Calculated properties

Within r2SCAN+rVV10, iridium fluoride (IrF3) (space group C2/m) is found to have a theoretical least direct gap with spin-orbit coupling of 2.17 eV.
Within r2SCAN, Pb2VO2(SeO3)2Cl (space group P2_1) is found to have a theoretical least direct gap with spin-orbit coupling of 1.71 eV.
Within r2SCAN+rVV10, rubidium gold thallium phosphide (RbAu4TlP2) (space group I-4) is found to have a theoretical least direct gap with spin-orbit coupling of 1.02 eV.
Within r2SCAN+rVV10, Cs2Pb2BrCl5 (space group Amm2) is found to have a theoretical least direct gap with spin-orbit coupling of 1.40 eV.
NaPbBr2Cl (space group Cmcm) was studied in r2SCAN+rVV10, where its theoretical least direct gap with spin-orbit coupling equals 3.27 eV.
Within r2SCAN+rVV10, silver lead bromide (Ag2Pb3Br8) (space group C2/m) is found to have a theoretical least direct gap with spin-orbit coupling of 2.47 eV.
Within r2SCAN, NaRaScSi2O7 (space group P2_1/m) is found to have a theoretical least direct gap with spin-orbit coupling of 5.26 eV.
Within r2SCAN+rVV10, CuAlI2Br2 (space group C2) is found to have a theoretical least direct gap with spin-orbit coupling of 2.90 eV.
Mg3IO6 (space group R-3) was studied in r2SCAN, where its theoretical least direct gap with spin-orbit coupling equals 1.96 eV.
cesium thallium indium iodide (Cs2TlIn3I6) (space group C2/m) was studied in r2SCAN+rVV10, where its theoretical least direct gap with spin-orbit coupling equals 2.10 eV.
Within r2SCAN, thallium silver gallium sulfide (TlAg2GaS4) (space group I-4) is found to have a theoretical least direct gap with spin-orbit coupling of 0.51 eV.
Ba2ICl3 (space group P-4m2) was studied in r2SCAN+rVV10, where its theoretical least direct gap with spin-orbit coupling equals 4.54 eV.
potassium cadmium gold sulfide (KCdAuS2) (space group P2/c) was studied in r2SCAN+rVV10, where its theoretical least direct gap with spin-orbit coupling equals 2.68 eV.
Within r2SCAN+rVV10, barium strontium gold antimonide (BaSrAuSb) (space group F-43m) is found to have a theoretical least direct gap with spin-orbit coupling of 0.93 eV.
Within r2SCAN+rVV10, Cs2ZnGeTe4 (space group I-42m) is found to have a theoretical least direct gap with spin-orbit coupling of 1.32 eV.
AuInTe2 (space group Pbcn) was studied in r2SCAN+rVV10, where its theoretical least direct gap with spin-orbit coupling equals 1.21 eV.
intermetallic Nb2NiOsSn2 (space group I-42d) was studied in r2SCAN, where its theoretical least direct gap with spin-orbit coupling equals 0.67 eV.
radium vanadium nitride (Ra4VN4) (space group P-1) was studied in r2SCAN+rVV10, where its theoretical least direct gap with spin-orbit coupling equals 0.36 eV.
BaSrPbO4 (space group Cmcm) was studied in r2SCAN, where its theoretical least direct gap with spin-orbit coupling equals 1.79 eV.
Within r2SCAN+rVV10, barium copper tantalum sulfide (BaCuTaS4) (space group P2_1/m) is found to have a theoretical least direct gap with spin-orbit coupling of 1.82 eV.
intermetallic Ti2PdPtSn2 (space group Pm) was studied in r2SCAN, where its theoretical least direct gap with spin-orbit coupling equals 0.70 eV.
Cs2In2(Te4O10)(TeO3)2 (space group P-1) was studied in r2SCAN, where its theoretical least direct gap with spin-orbit coupling equals 3.58 eV.
barium calcium telluride (BaCaTe2) (space group I4_1/amd) was studied in r2SCAN+rVV10, where its theoretical least direct gap with spin-orbit coupling equals 1.65 eV.
K2PaNbO6 (space group P4mm) was studied in r2SCAN, where its theoretical least direct gap with spin-orbit coupling equals 3.41 eV.